Calculated properties

An unsupported (001) film with a thickness of 0.57 nm, made of TaP (space group I41md) (4 atomic layers, unlike faces with the top one Ta-terminated, with 9 H atoms/nm² adsorbed in an ordered layer on the top face, in a competing spin state with moments of up to 0.17 μB that sum to 0.21 μB) was studied in RPBE on rescaled r2SCAN geometries (remark: the relaxation wasn't fully converged; functionals differ widely on its moments), where its relative energy per 5-atom cell (above its nonmagnetic state) equals 0.00 eV.